Computed values

Within PET-MAD, on structures that it relaxed and DFT didn't, a (110) slab of B2 zirconium cobalt (remark: on (110), with the saddle 0.84 eV below the gas) is found to have a dissociative adsorption barrier of gas-phase H₂O (MLIP, on MLIP-relaxed structures) of 0.00 eV.
Within PET-MAD, on structures that it relaxed and DFT didn't, the (110) surface of FeTa2O6 (P42/mnm) (remark: on (110), O next to Ta, H to O) is found to have a dissociative adsorption barrier of gas-phase H₂O (MLIP, on MLIP-relaxed structures) of 0.05 eV, a dissociation barrier of adsorbed H₂O (MLIP, on MLIP-relaxed structures) of 1.64 eV, a transition-state energy ETS for dissociative adsorption of H₂O (ML force field for both relaxation and energies) of 0.05 eV and a dissociative adsorption energy of H₂O with fragments on neighboring sites, relaxed and evaluated with a machine-learned potential of -0.07 eV.